Simulation summary

rearranged form of amorphous Si3N4 with NH2 and NH, one impact of a neutral 35 eV Ar atom, incident along the normal, aimed at a point 0.1 Å from the highest Si atom, on a line that passes 0.60 Å from H 0.7 Å above the top and 0.66 Å from N at the top, slab at 0 K by r2SCAN molecular dynamics (remark: not checked against measurements; the total energy wasn't well conserved; one trajectory, not a mean; a learned potential made the glass) → kinetic energy of the reflected argon atom 0.85 eV, Ar energy retention on reflection 2.4 %